Calculations on an O vacancy in the interfacial region of orthorhombic Hf0.5Zr0.5O2(100) on amorphous Al2O3 (distance to interface 1 = 1.3 Å, in a-Al2O3, Al coordination number 3) with HSE06 (remark: one site in one model; this method missed its lab check) yield an isotropic Al-27 hyperfine coupling of the atom with the most spin (charge state +1) of 892.2 MHz.